single Co adatom on one pseudomorphic layer of Ta grown on Mo(110)
functional: transition-state theory on r2SCAN+rVV10
remark: not checked against measurements; functionals disagree on its spin; the added element's arrangement is assumed
hopping rate per path in the easiest direction at 25 °C: 240000 s⁻¹
hopping rate per path in the easiest direction at 100 °C: 6e+06 s⁻¹
hopping rate per path in the easiest direction at 250 °C: 2.4e+08 s⁻¹
hopping rate per path in the easiest direction at 400 °C: 1.8e+09 s⁻¹

a single Cu adatom on Cu(100) with Sb in a quarter of its top layer
functional: transition-state theory on PBEsol with r2SCAN+rVV10's prefactor
remark: not checked against measurements; the adatom is metastable, as it's lower once it enters or rearranges the surface; the added element's arrangement is assumed
hopping rate per path in the easiest direction at 25 °C: 84000 s⁻¹
hopping rate per path in the easiest direction at 100 °C: 2.9e+06 s⁻¹
hopping rate per path in the easiest direction at 250 °C: 1.6e+08 s⁻¹
hopping rate per path in the easiest direction at 400 °C: 1.5e+09 s⁻¹

single W adatom on Ru(0001) with Al in a quarter of its top layer
functional: transition-state theory on PBEsol
remark: not checked against measurements; the added element's arrangement is assumed
hopping rate per path in the easiest direction at 25 °C: 1.9e-15 s⁻¹
hopping rate per path in the easiest direction at 100 °C: 5.7e-10 s⁻¹
hopping rate per path in the easiest direction at 250 °C: 0.00096 s⁻¹
hopping rate per path in the easiest direction at 400 °C: 2.7 s⁻¹

single Ru adatom on one pseudomorphic layer of Nb grown on Ta(110)
functional: transition-state theory on PBEsol with r2SCAN+rVV10's prefactor
remark: not checked against measurements; the added element's arrangement is assumed
hopping rate per path in the easiest direction at 25 °C: 1600 s⁻¹
hopping rate per path in the easiest direction at 100 °C: 100000 s⁻¹
hopping rate per path in the easiest direction at 250 °C: 1.1e+07 s⁻¹
hopping rate per path in the easiest direction at 400 °C: 1.6e+08 s⁻¹

single Zn adatom on Si(111), with one CH3 on each top Si atom
functional: transition-state theory on r2SCAN+rVV10
remark: this method missed its lab check on barriers; the prefactor is assumed, and may be tenfold off; only a scale, as the barrier is under 3 kT
hopping rate per path in the easiest direction at 25 °C: 4.9e+12 s⁻¹
hopping rate per path in the easiest direction at 100 °C: 6.5e+12 s⁻¹
hopping rate per path in the easiest direction at 250 °C: 9.5e+12 s⁻¹
hopping rate per path in the easiest direction at 400 °C: 1.3e+13 s⁻¹

a single W adatom on Ir(111) under 3% of biaxial compression
functional: transition-state theory on RPBE with r2SCAN+rVV10's prefactor
remark: not checked against measurements
hopping rate per path in the easiest direction at 25 °C: 730 s⁻¹
hopping rate per path in the easiest direction at 100 °C: 63000 s⁻¹
hopping rate per path in the easiest direction at 250 °C: 1e+07 s⁻¹
hopping rate per path in the easiest direction at 400 °C: 1.7e+08 s⁻¹

single Ag adatom on 1 ML pseudomorphic Ag/W(110)
functional: transition-state theory on RPBE with r2SCAN+rVV10's prefactor
remark: not checked against measurements; the clean slab's structure differs between functionals; the added element's arrangement is assumed
hopping rate per path in the easiest direction at 25 °C: 2.5e+09 s⁻¹
hopping rate per path in the easiest direction at 100 °C: 9.1e+09 s⁻¹
hopping rate per path in the easiest direction at 250 °C: 3.9e+10 s⁻¹

single Ni adatom on a MoS2 monolayer
functional: transition-state theory on HSE06//r2SCAN+rVV10 with r2SCAN+rVV10's prefactor
remark: the same calculation in r2SCAN+rVV10 missed its lab check on barriers
hopping rate per path in the easiest direction at 25 °C: 0.32 s⁻¹
hopping rate per path in the easiest direction at 100 °C: 150 s⁻¹
hopping rate per path in the easiest direction at 250 °C: 160000 s⁻¹
hopping rate per path in the easiest direction at 400 °C: 7.4e+06 s⁻¹